compound  symmetry  functional  result
Ti2FeNiRh2Al2  P-4m2  r2SCAN  quadrupole coupling size (Al) 1.07 MHz; highest NQR line (Al) 0.291 MHz
SrCa2ZnF8  P2/m  r2SCAN  quadrupole coupling size (Ca) 1.18 MHz; highest NQR line (Ca) 0.248 MHz; field gradient Vzz (Zn) 5.01 ×10²¹ V/m²; field gradient's asymmetry (Zn) 0.82; quadrupole coupling size (Zn) 14.8 MHz; highest NQR line (Zn) 4.02 MHz
CoHfF6  C2/m, monoclinic  r2SCAN+U+rVV10  quadrupole coupling size (Hf) 1760 MHz; highest NQR line (Hf) 342 MHz
LiCmCl4  I41/a, tetragonal  r2SCAN  quadrupole coupling size (Cl) 12.1 MHz; highest NQR line (Cl) 6.27 MHz
Pd5CuGe  C2/c  r2SCAN  quadrupole coupling size (Ge) 33.3 MHz; highest NQR line (Ge) 5.34 MHz
NbAt2Cl2  Immm, orthorhombic  r2SCAN+rVV10  quadrupole coupling size (Cl) 9.27 MHz; highest NQR line (Cl) 4.68 MHz
SrCa2Zn2  Cmmm, orthorhombic  r2SCAN  quadrupole coupling size (Ca) 1.37 MHz; highest NQR line (Ca) 0.293 MHz; field gradient Vzz (Zn) -3.06 ×10²¹ V/m²; field gradient's asymmetry (Zn) 0.46; quadrupole coupling size (Zn) 9.04 MHz; highest NQR line (Zn) 2.61 MHz
melilite-type Ba2ZnGe2OS6  -  r2SCAN  quadrupole coupling size (Zn) 0.822 MHz; highest NQR line (Zn) 0.247 MHz; field gradient Vzz (Ge) 6.34 ×10²¹ V/m²; field gradient's asymmetry (Ge) 0.88; quadrupole coupling size (Ge) 30.0 MHz; highest NQR line (Ge) 4.68 MHz
CaMgAuGa  Cmc21  r2SCAN  quadrupole coupling size (Mg) 4.75 MHz; highest NQR line (Mg) 1.38 MHz; field gradient Vzz (Ga) -2.80 ×10²¹ V/m²; field gradient's asymmetry (Ga) 0.75; quadrupole coupling size (Ga) 11.6 MHz; highest NQR line (Ga) 6.30 MHz
HfZrPd2Cu2Al2  P-4m2, tetragonal  r2SCAN  quadrupole coupling size (Zr) 2.00 MHz; highest NQR line (Zr) 0.601 MHz; field gradient Vzz (Pd) 0.39 ×10²¹ V/m²; field gradient's asymmetry (Pd) 0.83; quadrupole coupling size (Pd) 6.20 MHz; highest NQR line (Pd) 1.69 MHz
DyNiIn2  Cmcm, orthorhombic  r2SCAN  quadrupole coupling size (In) 170 MHz; highest NQR line (In) 28.3 MHz
CuInTeS  Cc  r2SCAN+rVV10  quadrupole coupling size (S) 9.37 MHz; highest NQR line (S) 5.33 MHz